Compound & Space group & System & Method & Ionization potential [eV] \\
\hline
As1 F5 O1 Rb2(100) & I4mm & film thickness 5.9 Å & PBEsol+D3(BJ) & 5.93 \\